Calculated properties

Ba2MgTeO6 [Fm-3m], (110) surface by r2SCAN+rVV10 => surface energy 1.5 J/m2